Computed values

formula; system; theory; remark; result
bare TiN(100); "(ethylcyclopentadienyl)(pyrrolyl)ruthenium adsorbed on a full inhibitor layer of butanethiol (bound by BuSH → C4H9S* + ½ H2; 5.6 per nm²), 1.78 nm² cell, gas at 10 Pa"; transition-state theory on optB88-vdW//r2SCAN+rVV10; "not checked against measurements; its electronic state is in doubt; the reference layer relaxed to a lower form; with estimated vibrations"; log10 of the equilibrium fractional coverage by the intact molecule, ignoring reactions (250 °C) -9.1
methylated amorphous SiO2 (a model of SiOCH), with 2.8 Si-CH3 and 1.4 OH per nm²; "HCl adsorbed on a full inhibitor layer of acetic acid (bound by AcOH + OH* → C2H3O2* + H2O; 0.7 per nm²), 1.45 nm² cell"; r2SCAN+rVV10; "one patch of a glass that a learned potential made; the slab may have a lower form"; "change in the cell's dipole moment on adsorption (positive if its positive end points outward) -0.22 e Å; zero-point correction to the adsorption energy 0.05 eV; harmonic entropy of adsorption (250 °C, 1 bar) -120 J/(mol K)"
non-crystalline HfO₂ with 6.7 surface OH groups per square nanometer; "reaction [C8H11O2Si]* + HfCp(NMe2)3 → NMe2* + [C8H11O2Si]Hf(C5H5)(NMe2)2* (HfCp(NMe2)3 = (cyclopentadienyl)tris(dimethylamido)hafnium) at a full inhibitor layer of trimethoxy(phenyl)silane (bound by SiPh(OMe)3 + H* → SiC8H11O2* + CH4O; 2.5 per nm²), supercell area 1.19 nm², p_gas = 10 Pa"; transition-state theory on r2SCAN+rVV10; "not checked against measurements; from a constrained structure, not a true saddle; one patch of a glass that a learned potential made; with estimated vibrations"; "Arrhenius activation energy of the reaction from the adsorbed state (250 °C) 3.92 eV; log10 of the prefactor of the reaction from the adsorbed state in s⁻¹ (250 °C) 8.1; log10 of the rate constant of the reaction from the adsorbed state in s⁻¹ (250 °C) -29.7; log10 of the reaction probability per collision (250 °C) -42.3"
bare Cu(111) surface; "RuO4 adsorbed on a full inhibitor layer of butyl(dimethylamino)dimethylsilane (bound by SiMe2(nBu)(NMe2) → SiC8H20N* + ½ H2; 1.3 per nm²), 1.48 nm² periodic slab model"; optB88-vdW//r2SCAN+rVV10; not checked against measurements; molecular adsorption energy (negative if bound) -3.20 eV